TiHfTaSe6 [Cm] | optB88-vdW (remark: doubtful: it includes the strain energy of another functional's geometry) | formation energy -1.14 eV/atom
PtNiGa [C2/m] | MACE-MPA-0 (machine-learned potential) | formation energy -0.47 eV/atom
Ag12CuAu [Cmmm] | DFT (PBEsol) | formation energy 0.00 eV/atom
Ru4Cu3O12 [Im-3] | r2SCAN+rVV10 | formation energy -1.03 eV/atom
Ti2Fe3As2 [R3m] | PET-OMat-S (machine-learned potential) | formation energy -0.50 eV/atom
Pd2B [Pnnm] | vdW-DF (remark: doubtful: it includes the strain energy of another functional's geometry) | formation energy -0.19 eV/atom
TaMoRuCo2Rh3 [Pm] | MACE-MPA-0 (machine-learned potential) | formation energy -0.25 eV/atom
Sr2PdAg [P21/m] | HSE06 hybrid DFT (remark: doubtful: it includes the strain energy of another functional's geometry) | formation energy -0.49 eV/atom